First-principles data

formula & case & theory & remark & quadrupole coupling C_Q of ¹¹⁵In [MHz] \\
\hline
reduced-density amorphous InGaZnO4 (ρ = 5.24 g cm⁻³) & In atom (bonded to 5 O at 2.05 to 2.23 Å), defect-free, quenched sample 2 & r2SCAN with semicore states & such values missed their lab check, which had only other elements; a learned potential made the glass & 256 \\